Computed values

hydroxylated (-111) surface of monoclinic HfO2 with 2.3 terminal and 2.3 bridging OH groups per nm², surface Hf atom (bonded to 6 O, and to O of the adsorbate; 1.6 Å below the adsorbate-free surface's top heavy atom; one of 2 alike) beside the adsorbed product of the step O-H* + Hf(OMe)4 → O-Hf(OMe)3* + MeOH, coverage 0.76 per nm²
functional: r2SCAN ΔSCF on r2SCAN+rVV10 geometries
remark: its lab check passed, but had no case like this; its calibration, in a metal, may not carry over; the product may have lower forms; less sure for a transition metal in a compound
Hf 4f7/2 BE (vs. E_vac of the adsorbate-free surface, one-point calibration to experiment): 21.49 eV